- H interstitial in amorphous Ga-Zn-O (Ga:Zn = 1:1): HISS + transition-state theory with r2SCAN prefactors (remark: a learned potential made the glass; the activation energy is too high, to judge by measurements) standard deviation over samples of the activation energy of the defect's diffusivity (charge +1, 100 to 400 °C) 0.17 eV
- O-vacancy defect in a-InGaZnO₄ cooled at 3 K ps⁻¹: DD-PBE0 + transition-state theory with r2SCAN prefactors (remark: a learned potential made the glass; not checked against measurements) standard deviation over samples of the activation energy of the defect's diffusivity (charge +2, 100 to 400 °C) 0.27 eV
- an O vacancy in amorphous In-Ga oxide (In:Ga = 2:1): HSE06 + transition-state theory with r2SCAN prefactors (remark: a learned potential made the glass; not checked against measurements) standard deviation over samples of the activation energy of the defect's diffusivity (charge +2, 100 to 400 °C) 0.16 eV
- H interstitial in amorphous In-Zn-O (In:Zn = 1:5): HSE06 (relaxed in HSE06) + transition-state theory with r2SCAN prefactors (remark: a learned potential made the glass; the activation energy is too high, to judge by measurements) standard deviation over samples of the activation energy of the defect's diffusivity (charge +1, 100 to 400 °C) 0.14 eV
- an O vacancy in amorphous Ga-Zn oxide (Ga:Zn = 5:1): HSE06 (relaxed in HSE06) + transition-state theory with r2SCAN prefactors (remark: a learned potential made the glass; not checked against measurements) standard deviation over samples of the activation energy of the defect's diffusivity (charge +2, 100 to 400 °C) 0.26 eV
- oxygen vacancy in amorphous gallium–zinc oxide (Ga:Zn atomic ratio 1:2): HISS + transition-state theory with r2SCAN prefactors (remark: a learned potential made the glass; not checked against measurements) standard deviation over samples of the activation energy of the defect's diffusivity (charge +2, 100 to 400 °C) 0.35 eV
- oxygen vacancy in amorphous indium–gallium oxide (In:Ga atomic ratio 1:1): HSE06 + transition-state theory with r2SCAN prefactors (remark: a learned potential made the glass; not checked against measurements) standard deviation over samples of the activation energy of the defect's diffusivity (charge +2, 100 to 400 °C) 0.26 eV
- oxygen vacancy in amorphous In–Ga–Zn–O (In:Ga:Zn = 3:1:2): HSE06 + transition-state theory with r2SCAN prefactors (remark: a learned potential made the glass; not checked against measurements) standard deviation over samples of the activation energy of the defect's diffusivity (charge +2, 100 to 400 °C) 0.24 eV
- oxygen vacancy in amorphous indium–zinc oxide (In:Zn atomic ratio 1:1): HSE06 + transition-state theory with r2SCAN prefactors (remark: a learned potential made the glass; not checked against measurements) standard deviation over samples of the activation energy of the defect's diffusivity (charge +2, 100 to 400 °C) 0.19 eV
- oxygen vacancy in amorphous In–Ga–Zn–O (In:Ga:Zn = 1:3:6): DD-PBE0 + transition-state theory with r2SCAN prefactors (remark: a learned potential made the glass; not checked against measurements) standard deviation over samples of the activation energy of the defect's diffusivity (charge +2, 100 to 400 °C) 0.31 eV
- H interstitial in amorphous Ga-Zn-O (Ga:Zn = 2:1): HISS + transition-state theory with r2SCAN prefactors (remark: a learned potential made the glass; the activation energy is too high, to judge by measurements) standard deviation over samples of the activation energy of the defect's diffusivity (charge +1, 100 to 400 °C) 0.19 eV